DFT results

Task: estimate the HSE06 on r2SCAN geometries result for an O atom (bonded to 1 In, 2 Ga and 1 Zn; 2.80 Å from the defect) at an O vacancy holding one H (charge -1; as H on metal; the missing O was bonded to 2 Ga and 1 Zn; nearest metals Ga at 1.3 Å, Ga at 1.7 Å, Zn at 2.1 Å, Ga at 3.0 Å and Ga at 3.5 Å) in In-Ga-Zn oxide (amorphous, 1:4:1 metal atomic ratio) (remark: such values missed their lab check; a learned potential made the glass; metals trap two of the electrons, and in HSE06 such forms are almost never as stable as charge +1).
Answer: oxygen-17 quadrupolar coupling C_Q -4.51 MHz